Computed values

With DFT-PBEsol, we obtain for a random distribution of V on the Ti sublattice of TiSi2 (space group Fddd, no. 70) (Ti-site fraction 36%, overall site fraction 11.9/100) a shortest V–V distance of 3.10 Å, a smallest separation between any vanadium atom and its nearest titanium neighbour of 3.10 Å, a smallest separation between any vanadium atom and its nearest silicon neighbour of 2.46 Å, a shortest Ti–Ti distance of 3.08 Å, a smallest separation between any titanium atom and its nearest silicon neighbour of 2.49 Å and a shortest Si–Si distance of 2.45 Å.